Calculated properties

- Nb2Ti3N5 [P-6m2]: r²SCAN net magnetic moment μ 0.29 Bohr magnetons per atom
- Co2FeNb [P4/mmm, No. 123]: r²SCAN (remark: not the ground state; doubtful: it relaxed to a cell whose proportions differ from the given one's by over 8%) net magnetic moment μ 1.62 Bohr magnetons per atom
- alpha-nickel molybdate, +1.6% (100) biaxial strain: v2-sregTM net magnetic moment μ 0.33 Bohr magnetons per atom
- CdMn2SSe2 [Imm2, No. 44]: r²SCAN (remark: not the ground state) net magnetic moment μ 1.67 Bohr magnetons per atom
- Ca3GdNP2 [Immm, No. 71]: HSEsol net magnetic moment μ 1.00 Bohr magnetons per atom
- C2N2NiSSe [Cm, No. 8], parallel spins: rev-vdW-DF2 net magnetic moment μ 0.29 Bohr magnetons per atom
- F8InLi2Ni [Cmmm, No. 65], pressurized to 9 GPa: LDA+U net magnetic moment μ 0.25 Bohr magnetons per atom
- Cd3V [Pm-3m, No. 221], -1.5% strain applied along the [110] axis: LDA (remark: not the ground state; doubtful: the cells may be in different spin or electronic states, so their differences needn't come from the stated change) net magnetic moment μ 0.00 Bohr magnetons per atom
- Ni3Pt2 [Immm, No. 71]: BEEF-vdW (remark: doubtful) net magnetic moment μ 0.54 Bohr magnetons per atom
- AlCo8Nb2Ta [R3m, No. 160]: LDA net magnetic moment μ 0.00 Bohr magnetons per atom
- Ge2Ni2Np [I4/mmm, No. 139]: LDA (remark: not the ground state) net magnetic moment μ 0.71 Bohr magnetons per atom
- SmMgPO [R-3m]: HSE06 net magnetic moment μ 1.25 Bohr magnetons per atom
- ZnMnGe [P4/nmm], on the lattice of MgMnGe: WC net magnetic moment μ 0.74 Bohr magnetons per atom
- NiPt7 [Fm-3m, No. 225], FM: HSE06 net magnetic moment μ 0.60 Bohr magnetons per atom
- Sr2HfRuO6 [C2/m], at 10 GPa: vdW-DF2 net magnetic moment μ 0.20 Bohr magnetons per atom
- Al2CoCrPt2Ti2 [Pmmm, No. 47], +1.5% axial strain along [100] at fixed cross-section: PBEsol net magnetic moment μ 0.07 Bohr magnetons per atom
- full-Heusler Co2FeSi, shear strain of +3.6% between the [001] and [110] directions: PBEsol+SOC net magnetic moment μ 1.29 Bohr magnetons per atom; vs observed: unstrained Co2FeSi (full Heusler, Fm-3m): saturation moment per atom = 1.48 μB
- MgNi2O3 [Cmmm, No. 65]: SCAN+rVV10 net magnetic moment μ 0.23 Bohr magnetons per atom
- CoIrLu2 [P4/mmm, No. 123]: N12 net magnetic moment μ 0.09 Bohr magnetons per atom
- Co4FeGa5 [P4/mmm, No. 123]: r²SCAN (remark: doubtful) net magnetic moment μ 0.23 Bohr magnetons per atom
- Cu5MnNi [Cm, No. 8]: PBEsol (remark: not the ground state) net magnetic moment μ 0.51 Bohr magnetons per atom
- CaFeN2Sr [C2/m, No. 12], -0.75% strain applied along the [100] axis: HSE06 net magnetic moment μ 0.00 Bohr magnetons per atom
- manganese aluminum boride MAB phase, -1.2% (001) biaxial strain: TASK net magnetic moment μ 0.93 Bohr magnetons per atom
- AuCuFePt [I-4m2, No. 119]: vdW-DF2 net magnetic moment μ 0.85 Bohr magnetons per atom
- CrN6Nb3Ti2 [P3m1, No. 156]: PBEsol net magnetic moment μ 0.17 Bohr magnetons per atom
- Fe2Mn2Pd3 [Imm2, No. 44], shear strain of +2.25% between the [100] and [010] directions: HSE06 net magnetic moment μ 2.05 Bohr magnetons per atom
- FeNd2O6Rh [P4/mmm, No. 123]: PBEsol net magnetic moment μ 0.98 Bohr magnetons per atom
- Al4Co5Cu [P4/mmm, No. 123], pressurized to 2.5 GPa: r2SCAN+rVV10 net magnetic moment μ 0.16 Bohr magnetons per atom
- Co7Ga [I4/mmm]: rMS-RPBEl net magnetic moment μ 1.43 Bohr magnetons per atom
- Mn3N2 (manganese(II) nitride) [I4/mmm, No. 139], +3% strain applied along the [001] axis: rMS-RPBEl (remark: not the ground state) net magnetic moment μ 1.49 Bohr magnetons per atom
- β-oxygen (O), -1% (0001) biaxial strain: r2SCAN+D3(BJ) net magnetic moment μ 1.00 Bohr magnetons per atom
- CuF6Sr [R-3m, No. 166]: HSE06 net magnetic moment μ 0.12 Bohr magnetons per atom